orthorhombic RuP2(101) on loellingite FeAs2(101); r2SCAN+rVV10; work of separation: 2.72 J/m²; shortest distance across: 2.29 Å; interface dipole: 0.205 eV
cubic Co2MnSi(211) on X1-La2SiO5(10-1); r2SCAN+rVV10 (remark: this method failed a lab check: work of separation); work of separation: 1.22 J/m²
I4/mmm SnF4(001) on Fm-3m TbN(100); r2SCAN+rVV10; work of separation: 0.820 J/m²; shortest distance across: 2.36 Å; interface dipole: 3.25 eV
Rh(001) deposited on LaPO4(010); r2SCAN+rVV10 (remark: this method failed a lab check: a work of adhesion's change between two substrates); work of separation: 0.860 J/m²; work of adhesion (at most twice the metal's surface energy): 0.856 J/m²; contact angle: 136 degrees
trirutile ZnSb2O6(100) on tetragonal TeO2(101); r2SCAN+rVV10; work of separation: 0.753 J/m²; shortest distance across: 1.98 Å; interface dipole: 0.788 eV
Fm-3m NaBr(110) on I-42d AgGaSe2(101); r2SCAN+rVV10; work of separation: 0.325 J/m²; shortest distance across: 2.78 Å; interface dipole: -0.633 eV
F-43m TiCoSb(110) on Pm-3m Ca3PN(110); r2SCAN+rVV10; work of separation: 1.21 J/m²; shortest distance across: 1.83 Å; interface dipole: 2.20 eV
tetragonal MgF2(110) on trigonal GeO2(10-10), fit 3; r2SCAN+rVV10; work of separation: 0.734 J/m²; shortest distance across: 1.77 Å; interface dipole: 0.179 eV
P63/mmc La(0001) on Pmc21 AlGaN2(110) [wurtzite (10-10)], fit 2; r2SCAN+rVV10 (remark: this method failed a lab check: work of separation); work of separation: 2.54 J/m²
fcc Pt(110) on hexagonal Hf5Al3N(10-10); r2SCAN+rVV10; work of separation: 5.44 J/m²; shortest distance across: 2.41 Å; contact potential: 0.708 eV
hexagonal Hf2S(10-12) on cubic SrTe(100); r2SCAN+rVV10 (remark: this method failed a lab check: work of separation); work of separation: 1.14 J/m²
Fm-3m BaSe(100) on F-43m CdTe(110), fit 2; r2SCAN+rVV10; work of separation: 0.304 J/m²; shortest distance across: 2.82 Å; interface dipole: -1.23 eV
Fd-3m C(100) on Pcca BiGaO3(100); r2SCAN+rVV10; work of separation: 2.31 J/m²; shortest distance across: 1.41 Å; interface dipole: 2.23 eV
cubic LiCl(100) on tetragonal Ca2ZnN2(001), fit 2; r2SCAN+rVV10; work of separation: 0.403 J/m²; shortest distance across: 1.89 Å; interface dipole: 0.490 eV
tetragonal AlGaAs2(100) [zincblende (110)] on palmierite-type Ba3V2O8(01-12); r2SCAN+rVV10; work of separation: 1.32 J/m²; shortest distance across: 1.85 Å; interface dipole: 2.54 eV
cubic YH2(111) on fluorite CaF2(111); r2SCAN+rVV10 (remark: this method failed a lab check: work of separation); work of separation: 1.22 J/m²